Formula, Space group, Case, Functional, Calculated band gap [eV], observed
SrCaO2, I41/amd, -, hybrid DFT (HSE06), 4.97, -
NaScSe2 (sodium scandium selenide), I-42d, -, hybrid DFT (HSE06), 3.64, -
γ-tellurium dioxide, -, -2.4% uniaxial deformation along [100], DFT (r2SCAN), 3.49, unstrained TeO2 (amorphous): optical gap 3.44 eV
CuSTe2, Cm, -, hybrid DFT (HSE06), 0.00, -
C4Si3W, Amm2, -4.5% (001) biaxial strain, DFT (r2SCAN), 0.00, -
BaSrCdF6 (barium strontium cadmium fluoride), Imm2, -, DFT (PBEsol), 4.72, -
B3Ca4LaO10, Cm, 2.5 GPa, hybrid DFT (HSE06), 6.19, -
TlAuI2 (thallium gold iodide), C2/m, +1% uniaxial deformation along [001], DD-r2SCANH, 3.08, -
LaAu2ZnCd intermetallic, F222, -, DFT (r2SCAN), 0.00, -
CsRb2I3, P-3m1, -, hybrid DFT (HSE06), 4.80, -
W3VC4 (tungsten vanadium carbide), P-6m2, -, hybrid DFT (HSE06), 0.00, -
Li4MgN2 (lithium magnesium nitride), R-3m, -, hybrid DFT (HSE06), 1.10, -
Be2CuAlTe4 (beryllium copper aluminum telluride), I-42m, 3 GPa, HISS, 2.58, -
TaZn6Al, P4/mmm, -, hybrid DFT (HSE06), 0.00, -
half-Heusler NbRuSb, -, -, hybrid DFT (HSE06), 1.04, -
Pd2NiGe4 (palladium nickel germanide), R-3m, -, DFT (r2SCAN), 0.00, -